{"compound": "freestanding (01-12)-oriented α-Al₂O₃ (corundum structure, R-3c) film 8 cation layers thick", "system": "indexing cell 4.8 Å × 4.8 Å × 13.0 Å, O-to-NH substitution density of 1 per 24 Å² per side", "method": "r2SCAN on r2SCAN+rVV10 geometries", "remark": "not checked against measurements", "surface energy (mean of both faces, relative to the crystal and free NH3 and H2O at 0 K) [J/m2]": 2.77, "energy relative to the bulk α (corundum, R-3c) phase and free NH3 and H2O at 0 K [meV per cation]": 525.0, "energy change from the bare film (per O replaced by NH, taking up NH3 and giving off H2O, negative if favorable) [eV]": 1.236}
{"compound": "antipolar Pbca ZrO₂ (100) slab in vacuum (4 cation layers)", "system": "indexed with a = 10.1 Å, b = 5.3 Å, c = 5.1 Å, no adsorbates", "method": "PBEsol on r2SCAN+rVV10 geometries", "remark": "not checked against measurements", "surface energy (mean of both faces) [J/m2]": 1.72, "energy relative to the bulk monoclinic (P21/c) phase [meV per cation]": 758.8, "energy of the crystal that it was cut from relative to the bulk monoclinic (P21/c) phase [meV per cation]": 41.0, "magnitude of the difference between its faces' vacuum levels [eV]": 0.00}
{"compound": "freestanding (101)-oriented rutile TiO₂ (P42/mnm) film 6 cation layers thick", "system": "double-sided adsorption, 5 H₂O per side per (2×1) cell of 50 Å²", "method": "r2SCAN on r2SCAN+rVV10 geometries", "remark": "the same calculation in r2SCAN+rVV10 missed its lab check", "surface energy (mean of both faces, relative to the crystal and free H2O at 0 K) [J/m2]": -0.53, "energy change from the bare film (per H2O taken up, negative if favorable) [eV]": -1.104}
{"compound": "freestanding Hf₀.₅Zr₀.₅O₂ membrane with (100) faces and 8 cation layers, derived from the tetragonal P42/nmc polymorph", "system": "top and bottom each with 2 replacement(s) of one O by 2 F per 37 Å² cell, alternating atomic layers of Hf and Zr, (hkl) in the 3.6 × 3.6 × 5.2 Å setting", "method": "r2SCAN on r2SCAN+rVV10 geometries", "remark": "not checked against measurements; it may have no barrier to the lower form; only metastable", "surface energy (mean of both faces, relative to the crystal and free HF and H2O at 0 K) [J/m2]": -0.49, "energy relative to the bulk monoclinic (P21/c) phase and free HF and H2O at 0 K [meV per cation]": -27.5, "magnitude of the difference between its faces' vacuum levels [eV]": 0.00}
{"compound": "C2/m β-Ga₂O₃ as a free-standing (001) film of 6 cation layers", "system": "indexed on a 12.2 × 3.0 × 5.8 Å cell, 2×1 cell, with 1 × (O added as a peroxide) on each face per 37 Å² cell", "method": "one-shot HSE06 on r2SCAN+rVV10 orbitals and geometries", "remark": "not checked against measurements", "surface energy (mean of both faces, relative to the crystal and free O2 at 0 K) [J/m2]": 1.50, "energy relative to the bulk β (C2/m) phase and free O2 at 0 K [meV per cation]": 290.7, "energy change from the bare film (per O added as a peroxide, taking up O2, negative if favorable) [eV]": 0.124, "change in ionisation energy from the bare film (from the bulk band edge, mean of both faces) [eV]": -1.77}
{"compound": "free-standing (110) film of 10 cation layers cut from zinc blende (F-43m) AlN", "system": "indices based on a 4.4 × 4.4 × 4.4 Å unit cell, 2×2 supercell, coverage of 5 H₂O per 54 Å² on each side", "method": "PBEsol on r2SCAN+rVV10 geometries", "remark": "the same calculation in r2SCAN+rVV10 missed its lab check", "surface energy (mean of both faces, relative to the crystal and free H2O at 0 K) [J/m2]": -1.46, "energy change from the bare film (per H2O taken up, negative if favorable) [eV]": -2.634}
{"compound": "Ni₂Si", "space_group": "Pnma", "system": "(101) slab, outer planes as cut: Ni/Ni/Ni/Si at depths of 0.0/0.1/0.4/0.7 Å, axes: 5.0 × 3.7 × 7.0 Å", "method": "optB88-vdW//rev-vdW-DF2", "remark": "not checked against measurements", "surface energy (at mid-range chemical potentials) [J/m2]": 2.43}
{"compound": "freestanding (001)-oriented rutile GeO₂ (P42/mnm) film 6 cation layers thick", "system": "clean slab", "method": "PBEsol on r2SCAN+rVV10 geometries", "remark": "not checked against measurements", "surface energy (mean of both faces) [J/m2]": 2.08, "energy relative to the bulk rutile (P42/mnm) phase [meV per cation]": 840.1, "magnitude of the difference between its faces' vacuum levels [eV]": 0.00}
{"compound": "Ni₂Al₃", "space_group": "P-3m1", "system": "(02-21) slab, outer planes as cut: Ni/Ni/Al/Al2 at depths of 0.0/0.1/0.8/0.9 Å, axes: 4.0 × 4.0 × 4.9 Å", "method": "rev-vdW-DF2", "remark": "not checked against measurements", "surface energy (at mid-range chemical potentials) [J/m2]": 2.48, "surface energy (Al-poor limit) [J/m2]": 2.36, "surface energy (Al-rich limit) [J/m2]": 2.61}
{"compound": "Ti", "space_group": "P6₃/mmc", "system": "(01-19) slab, vicinal to (0001), no surface reconstruction", "method": "LDA on rescaled PBEsol geometries", "remark": "not checked against measurements", "surface energy [J/m2]": 2.32, "experiment": "Ti (Im-3m): mean surface energy 1.7 J/m² (high temperature, near melting point)"}
{"compound": "m-HfO₂ (-101) slab in vacuum (P21/c, 8 cation layers)", "system": "peroxo groups on both surfaces from 3 additional O per 35 Å² on each", "method": "PBEsol on r2SCAN+rVV10 geometries", "remark": "not checked against measurements", "surface energy (mean of both faces, relative to the crystal and free O2 at 0 K) [J/m2]": 2.00, "energy relative to the bulk monoclinic (P21/c) phase and free O2 at 0 K [meV per cation]": 541.7, "energy change from the bare film (per O added as a peroxide, taking up O2, negative if favorable) [eV]": 0.365, "magnitude of the difference between its faces' vacuum levels [eV]": 0.00}
{"compound": "free-standing (110) film of 7 cation layers cut from zinc blende (F-43m) ZnO", "system": "indexed with a = 4.5 Å, b = 4.5 Å, c = 4.5 Å, no adsorbates", "method": "LDA on r2SCAN+rVV10 geometries", "remark": "not checked against measurements", "surface energy (mean of both faces) [J/m2]": 1.20, "energy relative to the bulk wurtzite (P63mc) phase [meV per cation]": 325.8, "energy of the crystal that it was cut from relative to the bulk wurtzite (P63mc) phase [meV per cation]": 13.2, "magnitude of the difference between its faces' vacuum levels [eV]": 0.00}
{"compound": "Rh", "space_group": "Fm-3m", "system": "(211) surface", "method": "RPBE//rev-vdW-DF2", "remark": "not checked against measurements", "surface energy [J/m2]": 2.11}
{"compound": "W", "space_group": "Im-3m", "system": "(310) slab, vicinal to (110), no surface reconstruction", "method": "DFT (PBEsol)", "remark": "not checked against measurements", "surface energy [J/m2]": 4.11, "experiment": "W (Im-3m): mean surface energy 2.9 J/m² (crystal-vapor)"}
{"compound": "Mo₃Al", "space_group": "Pm-3n", "system": "(210) slab, outer planes as cut: AlMo4/Mo/Al/Mo at depths of 0.0/0.6/1.1/1.7 Å", "method": "RPBE//rev-vdW-DF2", "remark": "not checked against measurements", "surface energy (at mid-range chemical potentials) [J/m2]": 2.87}
{"compound": "Mo", "space_group": "Im-3m", "system": "(5 4 -1) surface plane, vicinal to (110), no surface reconstruction", "method": "DFT (PBEsol)", "remark": "not checked against measurements", "surface energy [J/m2]": 3.31}